Computed values

When SiI<sub>3</sub>N(CH<sub>3</sub>)<sub>2</sub>* dissociation into N(CH<sub>3</sub>)<sub>2</sub>* and SiI<sub>3</sub>* on the Si/Ti-terminated Ti<sub>5</sub>Si<sub>3</sub>(0001) surface is calculated with rev-vdW-DF2 (remark: not checked against measurements; the program warned about an electronic state), the energy change of the surface reaction, each species adsorbed on its own is -2.71 eV.
We ran RPBE//rev-vdW-DF2 on the elementary step Al(C<sub>2</sub>H<sub>5</sub>)I* → AlI* + C<sub>2</sub>H<sub>5</sub>* over Al/Cu-terminated η2-CuAl(001) with lattice axes ordered b < c < a (remark: this method puts whole depositions too far uphill) and found that its energy change of the surface reaction, each species adsorbed on its own is -0.01 eV.